Computed values

We ran rev-vdW-DF2 on tetragonal TlAl3P2Se2 (space group I-4m2, tetragonal) and found that its mass density is 4.47 g/cc and its energy relative to competing phases is 22 meV atom⁻¹.

We ran optB86b-vdW on tetragonal LiCl (lithium chloride) (space group P4/nmm, tetragonal) and found that its mass density is 1.85 g/cc. When LiCl (Fm-3m) is measured, the density is 2.07 g/cm³ (theoretical density).

We ran r2SCAN on orthorhombic KNdTi2O6 (potassium neodymium titanium oxide) (space group Amm2, orthorhombic) and found that its mass density is 4.05 g/cc and its energy relative to competing phases is 62 meV atom⁻¹.

We ran r2SCAN+rVV10 on tetragonal BeInGaTe4 (beryllium indium gallium telluride) (space group I-4, tetragonal) and found that its mass density is 5.57 g/cc, its energy relative to competing phases is 11 meV atom⁻¹ and its cohesive energy is 3.21 eV per atom.

When tetragonal Mg2ZnCl6 (magnesium zinc chloride) (space group I-42d, tetragonal) is calculated with r2SCAN, the mass density is 2.17 g/cc, the energy relative to competing phases is 71 meV atom⁻¹ and the cohesive energy is 3.24 eV per atom.

When Cr2BeB2 (space group P4/mbm) is calculated with PBE, the mass density is 5.38 g/cc, the energy relative to competing phases is 7 meV atom⁻¹, the cohesive energy is 5.32 eV per atom and the total density of states (TDOS) at E_F is 0.60 per eV per atom.

When hexagonal CsAu3 intermetallic (space group P-62m, hexagonal) is calculated with PBE, the mass density is 9.11 g/cc, the cohesive energy is 2.72 eV per atom and the total density of states (TDOS) at E_F is 0.30 per eV per atom.

We ran r2SCAN on cubic LaNi intermetallic (space group Pm-3m, cubic) and found that its mass density is 7.45 g/cc, its energy relative to competing phases is 90 meV atom⁻¹, its cohesive energy is 4.47 eV per atom and its total density of states (TDOS) at E_F is 0.77 per eV per atom.